With ωB97M-V//r2SCAN+rVV10, we obtain for the etch step *ZrF5 + *O + HF(g) + H2O(g) → *ZrF5-F + *O-H + H2O(g) (HF splitting its H-F bond over ZrF5 and O, with H2O as the proton's relay) on fluorinated m-ZrO2(-111) with 18.0 F/nm² (in-plane supercell area: 1.33 nm2) (remark: not checked against measurements; a barrierless path may exist; a higher saddle may lie on the way; other bonds change too; the product is barely a minimum; the product isn't quite the equation's; the saddle covers only a later part of the step; the saddle covers only part of the step; the saddle may be that of another motion; the surface is metastable, as it has a lower form) an Ea,rev (from the adsorbed products) of 0.07 eV.
Calculations on the ligand transfer F* + Si(CH3)4 → CH3* + SiF(CH3)3, which hands CH3 to a top La atom (originally bonded to 9 F) on LaF3(0001) (1.33 nm² cell) with RPBE//r2SCAN+rVV10 (remark: r2SCAN+rVV10 missed its lab check on barriers; other bonds change too) yield an Ea,rev (from the adsorbed products) of 0.64 eV.
Calculations on the etch step (*Si)SiF3 + HCl(g) → *SiH + SiClF3(g) (HCl breaking the last Si-Si back bond; once the site has reacted with 2 F2) on Si(100)-2×1 with the dangling bond of every dimer atom saturated by one F (lateral cell size: 1.18 nm²) with HSE06-D3(BJ)//r2SCAN+rVV10 with a CCSD(T) cluster correction (remark: r2SCAN+rVV10 missed its lab check on barriers; may include the relief of strain in an etched pit) yield a reverse barrier height measured from the adsorbed product state of 3.37 eV.
Calculations on a silicon dangling bond back-bonded to three silicon atoms near the interface of HfO2 with Si(001) (0.6 Å into the Si from interface 1, the upper (001) face of Si against HfO2, total charge +1, reaction: among the atoms of Si-H + H on an anion, a step that breaks Si-H and O-H and forms Si-H and O-H) with HISS (remark: one path at one site in one model; a more direct path may be much lower; the end differs between HSE06 and r2SCAN; the same calculation in HSE06 missed its lab check) yield a backward barrier of 1.54 eV.
Calculations on the reaction Si3H8(g) → Si2H5* + SiH3* (dissociative adsorption) at the two atoms of one dimer (bare Ge and bare Ge) on Cl/Ge(001)-(2×1), Cl-covered everywhere but the reaction site (2.56 nm² simulation cell) with HSE06-D3(BJ)//r2SCAN+rVV10 (remark: r2SCAN+rVV10 missed its lab check on barriers; one fragment hasn't reached its own site; other bonds change too) yield a reverse activation barrier Ea(rev) of 0.15 eV.
With HISS, we obtain for an As dangling bond (backed by one As, one Ga and one In) near the interface of Al2O3 on As-terminated In0.5Ga0.5As(001) (1.4 Å into the In0.5Ga0.5As from interface 2, the lower As-terminated (001) face of In0.5Ga0.5As against Al2O3, total charge 0, reaction: As-H → bare As + H in a nearby bond) (remark: one path at one site in one model; the bonds that change differ from those named; not checked against measurements) a backward barrier of 1.67 eV.
Calculations on a regular Al-O bond near the interface of Al2O3 on Ge(001) (0.9 Å into the amorphous Al2O3 from interface 1, the upper (001) face of Ge against Al2O3, total charge 0, reaction: Al-O + H2 → Al-H + H-O) with RPBE (remark: one path at one site in one model; the end is hardly a minimum; not checked against measurements) yield a backward barrier of 0.02 eV and a ΔE = E_final − E_initial of 2.34 eV.
With DFT-r2SCAN, we obtain for a-HfO2/a-InGaZnO4 interface with a nearby oxygen vacancy (0.7 Å into the amorphous HfO2 from interface 2, total charge +2, reaction: H in the O vacancy + H on a nearby anion → the vacancy + H2) (remark: one path at one site in one model; not checked against measurements) a backward barrier of 0.32 eV.
With HISS, we obtain for a near-interface N dangling bond back-bonded to two Si and one Al for Si3N4 on polar Al0.25Ga0.75N faces (1.2 Å into the amorphous Si3N4 from interface 1, the metal face, (0001), of Al0.25Ga0.75N against Si3N4, total charge 0, reaction: N• + H2 → N-H + H) (remark: one path at one site in one model; the released atom ends up bonded, not free; an end point may not be fully relaxed; more than one step, with one saddle converged; the path dips below its end; no saddle lies above both ends; not checked against measurements) a backward barrier of 0.78 eV.
Calculations on a Ga DB backed by three N atoms near the interface of Si3N4 with the polar faces of GaN (0.6 Å into the GaN from interface 1, the Ga face, (0001), of GaN against Si3N4, total charge 0, reaction: Ga-H + H′2 → Ga-H′ + HH′) with r2SCAN+rVV10 (remark: one path at one site in one model; the H2 is bound to the site; the end is hardly a minimum; not checked against measurements) yield a backward barrier of 0.00 eV and a ΔE = E_final − E_initial of 0.72 eV.
With rev-vdW-DF2//r2SCAN+rVV10, we obtain for the reaction GeH4(g) → GeH3* + H* (dissociative adsorption; GeH3 goes to the Si atom and H to the Ge atom) at two bonded surface atoms (bare Si and bare Ge) on otherwise H-terminated Si(110) (1.25 nm² simulation cell) (remark: r2SCAN+rVV10 missed its lab check on barriers; a lower path may exist; one fragment hasn't reached its own site; other bonds change too) a reverse activation barrier Ea(rev) of 0.90 eV.
With LC-ωPBE, we obtain for a Si dangling bond (backed by two O and one Si) near the interface of SiO2 on Si0.75Ge0.25(110) strained to Si (1.4 Å into the amorphous SiO2 from interface 1, total charge 0, reaction: Si• + H2O → Si-OH + H) (remark: one path at one site in one model; the released atom ends up bonded, not free; an end point may not be fully relaxed; more than one step, with one saddle converged; not checked against measurements) a backward barrier of 1.13 eV.
With DFT-r2SCAN, we obtain for a vacant O site near the interface of orthorhombic-phase Hf0.5Zr0.5O2(100) on amorphous SiO2 (1.8 Å into the amorphous SiO2 from interface 1, total charge 0, reaction: Si-Si + a free H atom → Si• + H-Si, or a bridge of H) (remark: one path at one site in one model; an end point may not be fully relaxed; may include a change elsewhere in the stack; more than one step, with one saddle converged; the path dips below its end; not checked against measurements) a backward barrier of 0.48 eV.
Calculations on Si dangling bond back-bonded to one Ge, one O and one Si near the interface of HfO2/SiO2 on Si0.75Ge0.25(001) pseudomorphically strained to Si (0.6 Å into the Si0.75Ge0.25 from interface 1, the upper (001) face of Si0.75Ge0.25 against SiO2, total charge 0, reaction: Si-H → bare Si + H on a nearby anion) with RPBE (remark: one path at one site in one model; the products have a lower arrangement; the same calculation in HSE06 missed its lab check) yield a backward barrier of 0.22 eV and a ΔE = E_final − E_initial of 2.86 eV.
Calculations on the reaction O-H* + W(NtBu)2(NMe2)2 → O-W(NtBu)2(NMe2)* + HNMe2 (first ligand exchange) on hydroxylated α-Al2O3(0001), with 15.3 bridging OH per nm² (1.37 nm² cell) with RPBE//r2SCAN+rVV10 (remark: r2SCAN+rVV10 missed its lab check on barriers; a lower path may exist; other bonds change too) yield an activation energy of the reverse reaction starting from the adsorbed products of 0.44 eV.
With r2SCAN+rVV10, we obtain for the ligand transfer Cl* + CH3COOH → CH3COO* + HCl, which hands CH3COO to a top Hf atom (originally bonded to 4 O and 3 Cl) on Cl-covered monoclinic HfO2(-111), 9.2 Cl atoms/nm² (in-plane supercell area: 1.31 nm2) (remark: this method missed its lab check on barriers; a far lower form of the product probably exists; includes the strain of a crowded layer) an Ea,rev (from the adsorbed products) of 0.89 eV.
With HISS, we obtain for a C3≡Si• dangling bond near the Al2O3/4H-SiC(0001) interface (0.8 Å into the 4H-SiC from interface 1, the Si face, (0001), of 4H-SiC against Al2O3, total charge +1, reaction: Si-H + H in a bond of the channel → bare Si + H2) (remark: one path at one site in one model; an end point may not be fully relaxed; more than one step, with one saddle converged; the path dips below its end; the same calculation in HSE06 missed its lab check) a backward barrier of 0.53 eV.
Calculations on the reaction O-SiH(NMe2)2* + H2O → O-SiH(NMe2)(OH)* + HNMe2 (co-reactant's ligand exchange; following O-H* + SiH(NMe2)3 → O-SiH(NMe2)2* + HNMe2; the grafted Si is bonded to one O of the surface) on amorphous SiO2 surface bearing 4.1 OH groups per nm² (1.45 nm² simulation cell) with HSE06-D3(BJ)//r2SCAN+rVV10 (remark: r2SCAN+rVV10 missed its lab check on barriers; a higher saddle may lie on the way; one patch of a glass that a learned potential made; the by-product is still bonded) yield an activation energy of the reverse reaction starting from the adsorbed products of 0.46 eV.
Calculations on a regular O atom near the interface of amorphous Al2O3 on amorphous In3GaZn2O8 (2.3 Å into the amorphous In3GaZn2O8 from interface 1, total charge +1, reaction: O-H → H on another O, sought towards the channel's middle) with DFT-r2SCAN (remark: one path at one site in one model; not checked against measurements) yield a backward barrier of 0.99 eV.
With HISS, we obtain for an O vacancy near the interface of amorphous SiO2 on amorphous InGaZnO4 (6.4 Å into the amorphous InGaZnO4 from interface 1, total charge 0, reaction: the O vacancy + H2 → 2 H on its cations) (remark: one path at one site in one model; not checked against measurements) a backward barrier of 1.56 eV.
Calculations on a C dangling bond back-bonded to three Si atoms near the interface of SiO2 on the polar (0001) and (000-1) faces of 4H-SiC (0.8 Å into the 4H-SiC from interface 2, the C face, (000-1), of 4H-SiC against SiO2, total charge +1, reaction: C-H + H in a bond of the channel → bare C + H2) with HISS (remark: one path at one site in one model; an end point may not be fully relaxed; more than one step, with one saddle converged; the same calculation in HSE06 missed its lab check) yield a backward barrier of 0.40 eV.
With r2SCAN+rVV10, we obtain for an Ga3≡N• dangling bond near the Al2O3/GaN(0001) interface (1.1 Å into the GaN from interface 2, the N face, (000-1), of GaN against Al2O3, total charge 0, reaction: N• + H2 → N-H + H) (remark: one path at one site in one model; the released atom ends up bonded, not free; a doubtful saddle; no saddle lies above both ends; not checked against measurements) a backward barrier of 0.77 eV.
Calculations on an undercoordinated N atom with a dangling bond and back bonds to two Ga and one Al near the interface between Al2O3 and (0001) Al0.25Ga0.75N (1.1 Å into the Al0.25Ga0.75N from interface 2, the N face, (000-1), of Al0.25Ga0.75N against Al2O3, total charge 0, reaction: N• + H2 → N-H + H) with DFT-r2SCAN (remark: one path at one site in one model; a doubtful saddle; no saddle lies above both ends; not checked against measurements) yield a backward barrier of 0.53 eV.
With RPBE, we obtain for an O dangling bond (backed by one Si) near the interface of SiO2 on Si(001) (3.8 Å into the amorphous SiO2 from interface 1, total charge 0, reaction: O-H + H′2 → O-H′ + HH′) (remark: one path at one site in one model; the same calculation in HSE06 missed its lab check) a backward barrier of 2.79 eV.
Calculations on a regular In-O bond near the interface of amorphous Al2O3 on bixbyite In2O3(001) (0.6 Å into the bixbyite In2O3 from interface 2, total charge 0, reaction: In-O + H2O → In-OH + H-O) with DFT-HSE06 (remark: one path at one site in one model; not checked against measurements) yield a backward barrier of 0.27 eV.
With DFT-r2SCAN, we obtain for a Si dangling bond (backed by three Si, a model of the Pb1 centre) near the interface of Si4O5N2 on (001) silicon (1.0 Å into the Si from interface 2, total charge +1, reaction: Si-H + H in a bond of the channel → bare Si + H2) (remark: one path at one site in one model; the H2 is bound to the site; the same calculation in HSE06 missed its lab check) a backward barrier of 0.42 eV.
Calculations on a-HfO2/a-Al2O3 interface with a nearby oxygen vacancy (0.9 Å into the amorphous Al2O3 from interface 1, total charge 0, reaction: the O vacancy + H2 → 2 H on its cations) with r2SCAN+rVV10 (remark: one path at one site in one model; the products have a lower arrangement; not checked against measurements) yield a backward barrier of 1.22 eV and a ΔE = E_final − E_initial of -1.07 eV.
With HISS, we obtain for near-interfacial nitrogen vacancy in the Si2N2O/Si(001) system (1.4 Å into the amorphous Si2N2O from interface 1, total charge +2, reaction: H in the N vacancy → the vacancy + H on a nearby anion) (remark: one path at one site in one model; the products have a lower arrangement; not checked against measurements) a backward barrier of 0.86 eV and a ΔE = E_final − E_initial of 0.89 eV.
With RPBE//r2SCAN+rVV10, we obtain for the ligand transfer F* + Si(CH3)3(NMe2) → NMe2* + SiF(CH3)3, which hands NMe2 to a top Zn atom (originally bonded to 4 F and 1 O) on fluorinated w-ZnO(10-10) (11.9 F/nm²) (in-plane supercell area: 1.34 nm2) (remark: r2SCAN+rVV10 missed its lab check on barriers; a higher saddle may lie on the way; a spin crossing wasn't calculated; its electronic state is in doubt; the barrier may be largely the molecule's release from another site; the path was followed in a higher electronic state; the surface is metastable, as it has a lower form) an Ea,rev (from the adsorbed products) of 0.84 eV.
Calculations on the etch step *InCl2 + Cl2(g) → *InCl2-Cl + Cl (on 1 As and 1 In) (Cl2 splitting its Cl-Cl bond; once the site has reacted with 2 Cl2) on In0.5Ga0.5As (110) surface, no adsorbates (in-plane supercell area: 1.46 nm2) with RPBE//r2SCAN+rVV10 (remark: not checked against measurements; a barrierless path may exist; a lower path may exist; a surface atom is also pulled from its site; the alloy is an ordered stand-in; the reacting atom has left the lattice; the saddle may be that of another motion) yield a barrier height for the reverse reaction of 1.72 eV.
With RPBE//r2SCAN+rVV10, we obtain for the etch step *GaCl + Cl2(g) → *GaCl-Cl + Cl (on 1 N) (Cl2 splitting its Cl-Cl bond; once the site has reacted with 1 Cl2) on bare GaN(10-10) (0.99 nm² cell) (remark: not checked against measurements; a barrierless path may exist; a higher saddle may lie on the way; a lower path may exist; other bonds change too; the product is barely a minimum; the product isn't quite the equation's; the saddle covers only a later part of the step; the saddle covers only part of the step) a barrier height for the reverse reaction of 0.03 eV.
Calculations on the reaction N-AlMe2* + NH3 + NH3 → N-AlMe(NH2)* + CH4 + NH3 (co-reactant's ligand exchange; following N-H* + AlMe3 → N-AlMe2* + CH4; the grafted Al is bonded to one N and two NH2 of the surface) on β-Si3N4 (0001) surface with NH2 and NH densities of 6.0 and 6.0 nm⁻², respectively (1.50 nm² simulation cell) with ωB97M-V//r2SCAN+rVV10 (remark: r2SCAN+rVV10 missed its lab check on barriers; other bonds change too) yield an activation energy of the reverse reaction starting from the adsorbed products of 2.15 eV.